crystal	space group	case	functional	remark	result	measured
InGa6Sb7	R3m	uniaxial strain ∥ [11-20]: +1%	r²SCAN	-	volume per atom 29.9 Å3/atom	-
Ni2IrCuAl2	P-4m2	-	GGA-PBEsol	-	electronic DOS in a window of about ±0.2 eV centered on the Fermi energy 0.721 states/eV per atom	-
WReS2Te2	P-6m2	-	MS2	-	electronic DOS in a window of about ±0.2 eV centered on the Fermi energy 0.384 states/eV per atom	-
Ti3Co3Ge2Si	P-6	+1% isotropic strain within the (0001) plane	r²SCAN	-	electronic DOS in a window of about ±0.2 eV centered on the Fermi energy 0.750 states/eV per atom; elastic strain energy 2.251 meV atom⁻¹; mean in-plane normal stress in the tension-positive convention 2.785 GPa	-
BaCaZr2O6	Amm2	-	r²SCAN	-	frequency of the lowest Γ-point optical mode (negative values denote imaginary frequencies) -92.22 cm⁻¹; average electronic part of the relative permittivity 4.269; zero-frequency electronic refractive index (directional average) 2.066	-
Zr4C3N	Pm-3m	constrained to the Ti4C3N lattice	r²SCAN	-	K_0 593 GPa	-
AgMnGe2O6	P2	-	PBE+U	-	magnetization M 0.00 μB per atom	-
ordered ZnSe0.25S0.75	P-43m	-	HSE06@PBE	-	calculated direct gap E_g,dir 3.026 eV	-
ordered Si0.5Ge0.5	P3m1	ε_biax = +3% in the (0001) plane, all other strains zero	mBJ	-	calculated E_gap 0.73 eV	Si0.5Ge0.5 (alloy, amorphous): optical gap = 1.43 eV (film, hydrogenated a-Si,Ge:H, about 50 at.% Ge, magnetron sputtered, Tauc plot)
InBSb2	R3m	at 1.5 GPa	GGA-PBEsol	-	electronic DOS in a window of about ±0.2 eV centered on the Fermi energy 0.243 states/eV per atom	-
ordered Al0.5Ga0.5P	P-4m2	uniaxial strain ∥ [110]: -0.75%	GGA-PBE	-	frequency of the lowest Γ-point optical mode (negative values denote imaginary frequencies) 122.2 cm⁻¹	-
FeZnTe2	R3m	-	MACE-MPA-0 (machine-learned potential)	not the ground state	K_0 44 GPa	-
Sc2InGaN4	P21/m	-0.8% isotropic strain within the (001) plane	PET-OMat-S (machine-learned potential)	-	elastic strain energy 1.924 meV atom⁻¹; mean in-plane normal stress in the tension-positive convention -3.391 GPa	-
AsI3 (arsenic triiodide)	R-3	-	r2SCAN+D3(BJ)	doubtful	hole effective mass m_h* harmonically averaged over directions 1.331 m_0	-
ordered Sn0.5Si0.5Se2	P-3m1	-	GGA-PBE	doubtful	electronic DOS in a window of about ±0.4 eV centered on the Fermi energy 0.361 states/eV per atom	-
Ba2OSe	P3m1	-	GGA-PBE	-	calculated direct gap E_g,dir 2.223 eV	-
MgCdH3F	Amm2	-	PET-MAD-S 1.6 (machine-learned potential)	-	frequency of the lowest Γ-point optical mode (negative values denote imaginary frequencies) 93.04 cm⁻¹	-
A15 Nb3Si	Pm-3n	-	rSCAN	-	electronic DOS in a window of about ±0.2 eV centered on the Fermi energy 1.280 states/eV per atom	-
AgAl3	P4/mmm	-	GGA-PBEsol	-	electronic DOS in a window of about ±0.2 eV centered on the Fermi energy 0.357 states/eV per atom	-
CuSb2GaSe5	P3m1	-	PET-OMat-S (machine-learned potential)	doubtful: it includes the strain energy of another functional's geometry	E_form -0.22 eV per atom	-
HfSnSi2O8	I-4m2	-	r2SCAN0	-	calculated E_gap 5.49 eV	-
CdI2 (cadmium iodide)	-	two-dimensional structure	HSE	-	E_vac − E_CBM 3.61 eV	-
PrFe5Sn	Pnma	-	GGA-PBE	-	E_form -0.04 eV per atom	-
ordered CuCl0.5I0.5	P4mm	-	PBEsol0	-	calculated direct gap E_g,dir 2.488 eV	-